Task: estimate the r2SCAN result for a gold dopant on a magnesium site in Al2MgO4 spinel (space group Fd-3m, no. 227).
Answer: r_min(Au–O), charge state q = +2 1.92 angstrom, gold displacement from the lattice site in the +2 charge state 0.52 angstrom, r_min(Au–O), charge state q = 0 1.99 angstrom, gold displacement from the lattice site in the 0 charge state 0.35 angstrom, r_min(Au–O), charge state q = -1 2.15 angstrom and gold displacement from the lattice site in the -1 charge state 0.02 angstrom

Task: estimate the r2SCAN+rVV10//rev-vdW-DF2 result for the reaction Ru(acac)2(CO)2* → Ru(acac)2(CO)* + CO* on Al-terminated RuAl(100) precovered with 1.9 acac per nm² (1.61 nm² cell, acac: acetylacetonate) (remark: the same calculation in rev-vdW-DF2 missed its lab check on clean surfaces' barriers).
Answer: TS energy shift, covered minus clean surface, gas-referenced -0.59 eV